First-principles data

When an O atom (bonded to C, and to Ru of the surface; one of 4 alike) of intact adsorbed Cr(CO)6 on clean (110)-oriented RuAl surface (adsorbed at a surface density of 1.00 × 10¹⁴ per cm²) is calculated with RPBE ΔSCF on r²SCAN+rVV10 geometries (remark: its lab check passed, but had no case like this; at best metastable, as a reacted form is lower), the Fermi-referenced O 1s XPS binding energy calibrated to a single measured peak is 530.89 eV.

When an isolated pair of neutral S and Hg atoms (lowest electronic state found, relative to the separate atoms) is calculated with scalar-relativistic CCSD(T) (remark: not checked against measurements), the interaction energy ΔE_int at 1.8 Å is 2.743 eV, the interaction energy ΔE_int at 2 Å is 0.374 eV, the interaction energy ΔE_int at 2.2 Å is -0.261 eV and the interaction energy ΔE_int at 2.4 Å is -0.183 eV.

When a vacancy of Ge in diamond-cubic Ge (Fd-3m) (net spin 2 μB at charge -2 and 1 μB at charge -3) is calculated with HSE06 hybrid DFT (remark: the spin is unsure; such values missed their lab check), the photoluminescence linewidth at 0 K for recombination of a conduction-band electron with the defect in charge state -2 is 0.07 eV and the emission FWHM at 0 K for hole capture in charge state -3 is 0.05 eV.

We ran r²SCAN+rVV10 on the band of the symmetric C-H stretch of CH3 bonded to C (one mode per cell) at the reacting site after the step EtSH → SEt* + H* (EtSH dissociates at a bond to H) on clean (110) surface of molybdenum (1.1 nm² supercell) (remark: not checked against measurements; the product may have lower forms) and found that its IR intensity per cell with the field normal to the surface is 0.2 km/mol.

When a free-standing (111) film of 5 cation layers cut from polar orthorhombic (Pca21) ZrO2 (polar axis c, 1×2 cell, with 3 × (OH⁻ added on the positive face and H⁺ added on the negative face) per 92 Å² cell) is calculated with r²SCAN+rVV10 (remark: not checked against measurements), the mean length of the bonds from OH to its 2 coordinating metal ions at the negative polar termination is 2.23 angstrom and the mean Bader charge on OH bonded to 2 cations at the negative polar face is -0.72 e.

We ran HSE06-D3(BJ)//r²SCAN+rVV10 on the etch step (*O)3Si(OH) + HF(g) + H2O(g) → (*O)3SiF + H2O(g) + H2O(g) (HF replacing OH, with H2O as the proton's relay) on amorphous SiO2 surface with 1.4 free OH/nm² (four-coordinate Si site, Si-O = 1.62/1.64/1.64/1.66 Å in the initial state, 1.62 Å bond dissociates, 1.45 nm² periodic cell) (remark: one patch of a glass that a learned potential made; one site of one small amorphous model; other bonds change too; the surface is metastable, as it has a lower form) and found that its calculated thin-slab band gap including surface states after the reaction step and removal of any gaseous product is 6.95 eV, its E_HOMO of the reacted slab (E_vac = 0, any gas product removed) is -8.97 eV and its position of the slab's lowest empty electronic level after the step and loss of any gaseous product (vacuum level set to zero) is -2.02 eV.

When Ta at the (11-22)[1-100] symmetric tilt grain boundary of hcp Ru (lowest-energy site, one solute atom per 0.95 nm²) is calculated with r2SCAN meta-GGA, the minimum Ta-Ru distance from the solute is 2.67 angstrom, the Q_Bader(Ta solute) is 1.41 e and the V_Voronoi of the Ta solute is 14.8 Å^3.

We ran r²SCAN with spin–orbit coupling on LaIr4B4 (P4_2/n) (r²SCAN geometry) and found that its ρ₀λ product along a (constant mean free path approximation) is 66.3 ×10⁻¹⁶ Ω m², its ρ₀λ product along c (constant mean free path approximation) is 16.8 ×10⁻¹⁶ Ω m² and its resistivity × mean free path (constant MFP, based on direction-averaged conductivity) is 33.4 ×10⁻¹⁶ Ω m².

When antipolar orthorhombic Pbca Hf0.5Zr0.5O2 with cation fractions of 3.12% yttrium and 3.12% tantalum (zero pressure, one Hf15Zr15YTaO64 SQS) is calculated with r²SCAN+rVV10, the effective coordination number of yttrium is 6.9, the average bond length lav of Y is 2.262 angstrom, the effective coordination number of hafnium is 6.8, the average bond length lav of Hf is 2.136 angstrom, the effective coordination number of zirconium is 6.8 and the average bond length lav of Zr is 2.147 angstrom.

We ran transition-state theory on optB88-vdW//r²SCAN+rVV10 on the reaction [C5H7O2]* + HfCp(NMe2)3 → NMe2* + [C5H7O2]Hf(C5H5)(NMe2)2* (HfCp(NMe2)3 = (cyclopentadienyl)tris(dimethylamido)hafnium) at a full inhibitor layer of acetylacetone (enol) (bound by Hacac + OH* → C5H7O2* + H2O; 3.3 per nm²), less one molecule per cell, on a-HfO2 with a surface OH coverage of 6.7 per nm² (at a gas pressure of 10 Pa, in a 1.19 nm² simulation cell) (remark: not checked against measurements; a higher saddle may lie on the way; from a constrained structure, not a true saddle; one patch of a glass that a learned potential made; with estimated vibrations) and found that its log10(k/s⁻¹) from the adsorbed state at 250 °C is -14.5.

When the gas-phase reaction PF4 → PF3 + F is calculated with PBE0-D3(BJ), the P-F bond length to the leaving ligand in the reactant is 1.603 angstrom, the total Wiberg-Mayer bond index to the leaving ligand is 0.70, the k_rel (relaxed force constant) of the bond undergoing dissociation is 404 N/m, the net charge on the dissociating ligand in the undissociated reactant from Bader analysis is -0.78 e and the electronic dissociation energy to frozen fragments is 256 kJ mol⁻¹.

We ran dielectric-dependent r²SCAN hybrid on r²SCAN geometries on interstitial S at the Frank partial of interstitial type in Si (Fd-3m) (Burgers vector 1/3⟨111⟩, line along ⟨110⟩, fault plane (111), core structure: 5/7 ring, with every atom fourfold, one defect per 15.4 Å of line) (remark: the same calculation in r2SCAN missed its lab check) and found that its binding energy to the dislocation in charge state 0 (positive = attractive) is 2.28 eV.

We ran transition-state theory on RPBE//r²SCAN+rVV10 on the reaction N-SiH(NMe2)2* + N2H4 → N-SiH(NMe2)(NHNH2)* + HNMe2 (co-reactant's ligand exchange; following N-H* + SiH(NMe2)3 → N-SiH(NMe2)2* + HNMe2; the grafted Si is bonded to one NH of the surface) on β-Si3N4(0001) with 6.0 NH2 and 6.0 NH per nm² (1.50 nm² cell) (remark: r2SCAN+rVV10 missed its lab check on barriers; a higher saddle may lie on the way) and found that its log10(rate/s⁻¹) per free site from the gas at 1 Torr, 100 °C is -22.1, its log10(rate/s⁻¹) per free site from the gas at 1 Torr, 200 °C is -17.2, its log10(rate/s⁻¹) per free site from the gas at 1 Torr, 300 °C is -14.0 and its log10(rate/s⁻¹) per free site from the gas at 1 Torr, 400 °C is -11.7.

We ran transition-state theory on rev-vdW-DF2//r²SCAN+rVV10 on the reaction O-H* + MoO2Cl2 → O-MoO2Cl* + HCl at a full inhibitor layer of hexamethyldisilazane (bound by SiMe3(NHSiMe3) + H* → SiC3H9* + SiC3H11N; 2.7 per nm²) on a-Al2O3 with a surface OH coverage of 7.2 per nm² (at a gas pressure of 10 Pa, in a 1.11 nm² simulation cell) (remark: not checked against measurements; from a constrained structure, not a true saddle; one patch of a glass that a learned potential made; the products lie above the transition state; the slab has a lower form; with estimated vibrations) and found that its lg(r_net / s⁻¹) per site, competing pathways excluded, T = 250 °C is -2.4, its lg(r_net / s⁻¹) per site, competing pathways excluded, T = 400 °C is -1.9 and its lg(r_net / s⁻¹) per site, competing pathways excluded, T = 550 °C is -1.6.

When a CoAl(110)/Pca2_1-Hf0.5Zr0.5O2(001)/CoAl(110) heterostructure under short-circuit boundary conditions (8 cation planes thick, ordered alloy, CsCl-type CoAl strained to fit the film, abrupt single-domain model, polarization counted from cubic fluorite, polarized from bottom to top, with one O moved from the film's outermost layer into the electrode at the top interface, one per 79 Å², neutral cell, planes counted from the interface that the polarization points away from) is calculated with r²SCAN+rVV10 (remark: not checked against measurements; the electrode is strained by up to 6.9%), the g(EF) for cation layer 1 is 0.033 per eV per cation, the g(EF) for cation layer 2 is 0.0025 per eV per cation, the g(EF) for cation layer 3 is 0.00011 per eV per cation, the g(EF) for cation layer 4 is 1.1e-05 per eV per cation, the g(EF) for cation layer 5 is 3e-05 per eV per cation and the g(EF) for cation layer 6 is 0.00039 per eV per cation.

When a Ni_Mo center in molybdenite (MoS2) (P6_3/mmc) (optimal growth conditions for doping, Ni at -0.71 eV and Mo at -2.27 eV on a chemical-potential scale where the pure elements are 0) is calculated with r²SCAN+rVV10 with HSE06 band edges (remark: a lower state may be missing; the defect may not keep this charge in a larger cell; an unsure finite-size correction; not checked against measurements), the formation energy at the VBM for charge state -4 is 8.59 eV.

We ran DFT-LDA on a (100)-oriented TiO2/GeO2 superlattice in the rutile structure (1 and 1 cation planes in turn, stress-free, space group Cmmm, the ideal rutile cell's axes) (remark: the same calculation in PBEsol on the r2SCAN+rVV10 structure missed its lab check) and found that its ε∞ along a is 5.48, its ε^∞_bb is 5.48 and its c-axis electronic dielectric constant is 6.74.

We ran CCSD(T)//PBE0-D3(BJ) on the gas-phase reaction GeBr4 + NH3 → GeBr3(NH2) + HBr (remark: not checked against measurements) and found that its ΔH_298K for the reaction is 45.9 kJ mol⁻¹.

When a C atom (bonded to 3 H and N; one of 2 alike) of intact adsorbed HNMe2 on bare Rh(111) (coverage 1.01 per nm²) is calculated with PBEsol ΔSCF on r²SCAN+rVV10 geometries (remark: not checked against measurements), the core-level C 1s binding-energy shift (relative to C bonded to 3 H and N in gaseous HNMe2, after adding the adsorbate-free surface's work function) is -0.72 eV.

We ran harmonic transition-state theory on RPBE//rev-vdW-DF2 on the reaction SiClI2* → SiClI* + I* on Ni/Si-terminated NiSi(111) and found that its log10(kf/s⁻¹) at 200 °C is 11.5, its log10(kf/s⁻¹) at 300 °C is 11.7 and its log10(kf/s⁻¹) at 400 °C is 11.8.

We ran DFT (PBEsol) on BaPd2Sb2 (P4/nmm) (r²SCAN geometry) and found that its ρ₀λ product along a (constant mean free path approximation) is 12.8 ×10⁻¹⁶ Ω m², its ρ₀λ product along c (constant mean free path approximation) is 71.0 ×10⁻¹⁶ Ω m² and its resistivity × mean free path (constant MFP, based on direction-averaged conductivity) is 17.6 ×10⁻¹⁶ Ω m².

We ran rev-vdW-DF2//r²SCAN+rVV10 on the etch step HBr(g) → Br (on 2 Cu) + H (on 3 Cu) (HBr breaking its H-Br bond) on adsorbate-free Cu(110) (surface unit cell of 1.08 nm²) (remark: not checked against measurements) and found that its reaction energy from the separated reactants to the product is -1.71 eV.

We ran DFT-LDA on Bi-doped rutile TiO2 with 1 Bi replacing Ti and 1 interstitial H per 8 formula units (lowest in energy of the arrangements tried, relaxed to σij = 0, P1 space group, indexed on the ideal rutile cell with a ≤ b) (remark: not checked against measurements; undoped rutile TiO2 comes out much too soft; includes local shifts around the defects) and found that its average polar displacement of Ti along a is 0.075 angstrom, its mean polar off-centring of titanium along the b axis is 0.053 angstrom and its mean Ti polar displacement ⟨uc⟩ is 0.005 angstrom.

When the gas-phase reaction Se(iPr)Cl → SeCl + iPr is calculated with ωB97M-V//PBE0-D3(BJ), the bond strength as the dissociation enthalpy at T = 298 K is 248.6 kJ mol⁻¹, the G(products) − G(reactants) at 298 K and 1 bar is 196 kJ mol⁻¹, the G(products) − G(reactants) at 500 K and 1 bar is 160 kJ mol⁻¹ and the G(products) − G(reactants) at 700 K and 1 bar is 124 kJ mol⁻¹.